Computed values

exit-channel complex of the gas-phase CrO2Cl2 + CH3 → CrO2Cl + CH3Cl abstraction, S = 1/2 | ωB97M-V//ωB97X-D3(BJ) (remark: not checked against measurements) | relative enthalpy ΔH at 298 K (isolated reactants taken as zero): -179.1 kJ/mol